DFT results

Pt(111)/w-Al₀.₆₇Sc₀.₃₃N(0001)/Pt(111) capacitor in short circuit, 8 cation planes thick, ordered alloy with zigzag chains of the rarer cation, fcc Pt strained to fit the film, abrupt single-domain model, polarized from bottom to top, with one added H atom in the layer of cation plane 3 from the bottom, one per 55 Å², neutral cell by r²SCAN+rVV10 (remark: not checked against measurements) => uncorrected formation energy of the extra H referenced to H₂ at 0 K 0.46 eV, electron donation from the defect to the bottom electrode (BE) atoms by Bader partitioning 0.19, Bader electron transfer from the defect to the top electrode atoms 0.10, Bader charge of the added H 0.36 e